Formula & Space group & System & Theory & Result \\
\hline
Hf6Re2WPt3 & Cmmm & - & HSEsol & density of states within about 0.4 eV of the Fermi energy 0.357 states/eV per atom; excess enthalpy over a mechanical mixture of P4/mmm Hf2RePt and P4/mmm Hf2WPt -1.909 meV per atom \\
MnCoFe2Pd6Ni6 & I4mm & - & r2SCAN meta-GGA & density of states within about 0.4 eV of the Fermi energy 0.723 states/eV per atom; near-EF spin polarization -56.52 %; largest local magnetic moment (spin contribution) 3.859 μB; excess enthalpy over a mechanical mixture of P4mm MnFePd3Ni3 and P4mm CoFePd3Ni3 -11.13 meV per atom \\
HoCr6Ge6 & P6/mmm & Si_Ge (site 2 of 3), Si doping level: 16.7% & DFT (PBEsol) & density of states within about 0.4 eV of the Fermi energy 1.095 states/eV per atom; near-EF spin polarization -29.10 %; net spin magnetization integrated over the cell 3.738 μB; largest local magnetic moment (spin contribution) 3.678 μB \\
CaMg2Y3 & P4/mmm & - & HSE06 hybrid DFT & density of states within about 0.4 eV of the Fermi energy 0.818 states/eV per atom \\
TaNiTe2 & Pmna & neutral Ta_i, cell size N_atoms = 32 & HSE06 hybrid DFT & density of states within about 0.4 eV of the Fermi energy 0.302 states/eV per atom \\
HfZr5In6 & Immm & Nb_Zr (site 3 of 3), 1/15 substitution & HSE06 hybrid DFT & density of states within about 0.4 eV of the Fermi energy 0.474 states/eV per atom \\
In4N2PAs & P1 & S substituting for N (site 1 of 2), 1 in 8 & OFR2 & density of states within about 0.4 eV of the Fermi energy 0.112 states/eV per atom \\
Sc2PBi & R-3m & - & optB88-vdW & density of states within about 0.4 eV of the Fermi energy 0.382 states/eV per atom \\
PtPdNi2Si2 & P4mm & Co_Ni, 1/8 substitution & DFT (PBEsol) & density of states within about 0.4 eV of the Fermi energy 0.201 states/eV per atom \\
WAl12 & Im-3 & Li_Al, 1/48 substitution & HSE06 hybrid DFT & density of states within about 0.4 eV of the Fermi energy 0.302 states/eV per atom \\
CaPd6Bi & P4/mmm & Sr_Ca, 1/4 substitution & DFT-LDA & density of states within about 0.4 eV of the Fermi energy 0.550 states/eV per atom \\
Hf2ZrC2N & P-3m1 & neutral Zr-on-Hf antisite, 24-atom cell & rev-vdW-DF2 & density of states within about 0.4 eV of the Fermi energy 0.163 states/eV per atom \\
ScZr2Al & P4/mmm & Hf_Zr, Hf doping level: 12.5% & r2SCAN meta-GGA & density of states within about 0.4 eV of the Fermi energy 0.950 states/eV per atom \\
CaY8 & I4/mmm & neutral C interstitial, 27-atom cell & DFT (PBEsol) & density of states within about 0.4 eV of the Fermi energy 1.509 states/eV per atom \\
Sc6PtSn2 & P31m & neutral Va_Sc (14-fold site), cell size N_atoms = 27 & DFT (PBEsol) & density of states within about 0.4 eV of the Fermi energy 1.152 states/eV per atom \\
CaNiSi3 & I4mm & neutral Ni_Ca, cell size N_atoms = 25 & r2SCAN+rVV10 & density of states within about 0.4 eV of the Fermi energy 0.319 states/eV per atom \\